Calculated properties

Crystal, Space group, System, Theory, Remark, Result
monoclinic hafnium(IV) oxide, P2₁/c, "Hf-site Mn (MnHf), charge -1, spin 2, about C1 symmetry, nucleus: O with 1 Mn at 1.88 Å and 2 Hf at 2.05 to 2.12 Å, 1.88 Å from the atom with the most spin", DD-PBE0 on HSE06 geometries, -, ¹⁷O isotropic hyperfine coupling constant 1.37 MHz; uniaxial hyperfine constant b of the oxygen-17 nucleus (A∥ = a + 2b) 2.28 MHz; oxygen-17 quadrupole coupling constant (QCC) -3.44 MHz; integrated spin magnetization in the atom's Voronoi volume 0.009 electrons
quartz (silicon(IV) oxide), P3₂21, "B interstitial defect (Bᵢ), charge +2, spin 1/2, about C1 symmetry, nucleus: O with 2 Si at 1.61 to 1.62 Å, 3.14 Å from the atom with the most spin", r2SCAN on HSE06 geometries, this charge is never the stable one; in a test radical the isotropic part was over 25% off the all-electron value, ¹⁷O isotropic hyperfine coupling constant -17.7 MHz; uniaxial hyperfine constant b of the oxygen-17 nucleus (A∥ = a + 2b) -2.37 MHz